First-principles data

DFT (PBEsol) predicts that the (110) surface of zinc-blende GaP (F-43m) (11.7 Å film) (remark: doubtful: it includes the strain energy of another functional's geometry) has a surface energy σ of 0.9 J m⁻². Measurements on it find a surface energy of 1.9 J/m² (zinc-blende, (110) face).

PW91 gives the (001) surface of rock-salt InN (Fm-3m) (9.4 Å film) (remark: doubtful: it includes the strain energy of another functional's geometry) a surface energy σ of 0.7 J m⁻².